Simulation summary

Crystal	Space group	Case	Theory	Remark	Result
AuAg2In	P4/mmm	Hg substituting for In, 1 in 8	hybrid DFT (HSE06)	-	density of states within about 0.4 eV of the Fermi level 0.276 states/eV per atom
Hf3Zr2S8Te2	P-3m1	neutral Zr antisite on the Hf site (site 2 of 2), 45-atom host supercell	DFT (r2SCAN)	-	density of states within about 0.4 eV of the Fermi level 0.229 states/eV per atom
WPt2	Immm	W-site Zr, on 1 of 9 sublattice sites	DFT (PBEsol)	-	density of states within about 0.4 eV of the Fermi level 0.493 states/eV per atom
RuPt4NiGe4	Amm2	-	r2SCAN+rVV10	-	density of states within about 0.4 eV of the Fermi level 0.448 states/eV per atom
ZrTa2Al4	I4/mmm	neutral Zr-on-Al antisite, 28-atom cell	DFT (r2SCAN)	-	density of states within about 0.4 eV of the Fermi level 0.480 states/eV per atom
Ta5Mo4	P-3m1	Ta-site Hf (site 3 of 3), on 1 of 20 sublattice sites	optB88-vdW	-	density of states within about 0.4 eV of the Fermi level 0.827 states/eV per atom
CaScSe2	P4/mmm	-	hybrid DFT (HSE06)	-	density of states within about 0.4 eV of the Fermi level 0.348 states/eV per atom
Sn3Ge3Si	Cm	neutral Sn-site vacancy (site 4 of 6), 42-atom host supercell	DFT (PBEsol)	doubtful	density of states within about 0.4 eV of the Fermi level 0.216 states/eV per atom
NbFeB4	P6/mmm	-	DFT (PBEsol)	-	density of states within about 0.4 eV of the Fermi level 0.391 states/eV per atom
A15 Ta3Sn	-	Sn-site Cd, with 25% cadmium	optB88-vdW	-	density of states within about 0.4 eV of the Fermi level 1.134 states/eV per atom
HfTa5C6	P-3m1	-	HSE03	-	density of states within about 0.4 eV of the Fermi level 0.263 states/eV per atom
ZrCo4Au	F-43m	neutral Zr-site vacancy, 24-atom host supercell	DFT (r2SCAN)	-	density of states within about 0.4 eV of the Fermi level 0.935 states/eV per atom; spin polarisation near the Fermi level -54.23 %; net spin moment of the cell 27.05 μB; largest spin moment on one atom 1.923 μB
Nb3W2Mo4	P-3m1	Mo-site vanadium (next to 4 Nb and 4 W), on 1 of 16 sublattice sites	HSEsol	-	density of states within about 0.4 eV of the Fermi level 0.439 states/eV per atom
cadmium(II) selenide	Fm-3m	Cd-site Gd, on 1 of 16 sublattice sites	PBEsol+U+SOC	-	density of states within about 0.4 eV of the Fermi level 0.068 states/eV per atom; net spin moment of the cell 6.962 μB; largest spin moment on one atom 6.839 μB; largest orbital moment on one atom, in size 0.007 μB
CaRhGe3	I4mm	Ca-site Zr, on 1 of 5 sublattice sites	DFT-LDA	-	density of states within about 0.4 eV of the Fermi level 0.329 states/eV per atom
ZrNbTi6Si8	P2/m	-	BEEF-vdW	-	density of states within about 0.4 eV of the Fermi level 0.614 states/eV per atom
PtPd6Au	P4/mmm	Pt-site Ni, on 1 of 4 sublattice sites	DFT (PBEsol)	-	density of states within about 0.4 eV of the Fermi level 1.528 states/eV per atom; spin polarisation near the Fermi level -10.47 %; net spin moment of the cell 4.415 μB; largest spin moment on one atom 0.955 μB
Sc6GeTe5	C2/m	-	MS0	-	density of states within about 0.4 eV of the Fermi level 0.520 states/eV per atom
Mg8In	I4/mmm	neutral O interstitial, 27-atom cell	DFT-LDA	-	density of states within about 0.4 eV of the Fermi level 0.413 states/eV per atom
gamma′-TiCo3	-	-	OFR2	-	density of states within about 0.4 eV of the Fermi level 1.009 states/eV per atom; spin polarisation near the Fermi level -67.22 %; largest spin moment on one atom 1.130 μB
Co3Cu4	R3	-	optB88-vdW	-	density of states within about 0.4 eV of the Fermi level 0.898 states/eV per atom; spin polarisation near the Fermi level -62.34 %; largest spin moment on one atom 1.473 μB
V15Rh	Pm-3m	-	MS-B86bl	-	density of states within about 0.4 eV of the Fermi level 1.420 states/eV per atom
TiWMoAl9	Fmm2	Si substituting for Al (next to 8 Al, 1 Mo, 1 Ti and 2 W), 1 in 27	DFT (PBEsol)	-	density of states within about 0.4 eV of the Fermi level 0.385 states/eV per atom
Nb14WRh	Cmmm	-	DFT (PBEsol)	-	density of states within about 0.4 eV of the Fermi level 1.046 states/eV per atom
La4SnSbSe2	P2/m	-	hybrid DFT (HSE06)	doubtful	density of states within about 0.4 eV of the Fermi level 0.257 states/eV per atom
Ta7Nb	I4/mmm	Ta-site Zr (site 1 of 3), with 14.3% zirconium	DFT (r2SCAN)	-	density of states within about 0.4 eV of the Fermi level 1.351 states/eV per atom
PdAu6In	Fmmm	-	DFT (r2SCAN)	-	density of states within about 0.4 eV of the Fermi level 0.313 states/eV per atom
CrPd9Ag2	P4/mmm	Li substituting for Pd (site 1 of 4), 1 in 18	DFT (r2SCAN)	not the ground state	density of states within about 0.4 eV of the Fermi level 0.900 states/eV per atom; spin polarisation near the Fermi level 25.30 %; net spin moment of the cell 5.695 μB; largest spin moment on one atom 3.324 μB
La2PdAu3Ge4	C222	Au-site Cu (4-fold site), on 1 of 9 sublattice sites	DFT (r2SCAN)	-	density of states within about 0.4 eV of the Fermi level 0.389 states/eV per atom
Hf2TaNb3C6	P-3m1	-	hybrid DFT (HSE06)	-	density of states within about 0.4 eV of the Fermi level 0.254 states/eV per atom
Zr7CrN8	R-3m	neutral Zr-site vacancy (site 1 of 4), 48-atom host supercell	DFT (PBEsol)	-	density of states within about 0.4 eV of the Fermi level 0.287 states/eV per atom; spin polarisation near the Fermi level -11.47 %; net spin moment of the cell 5.715 μB; largest spin moment on one atom 1.871 μB
Zr3CN2	P-6m2	N-site F (site 1 of 2), on 1 of 12 sublattice sites	DFT (PBEsol)	doubtful: the average over energy may be far from the value at the Fermi level itself, and can even change the other way	density of states within about 0.4 eV of the Fermi level 0.272 states/eV per atom